compound  space group  case  functional  undoped Seebeck coefficient at 900 K [μV/K]
LaNa6Sb3  R-3m  temperature: 900, bands: hse06  Boltzmann transport at a constant relaxation time (r2SCAN's bands fitted to HSE06's, with spin-orbit coupling)  -106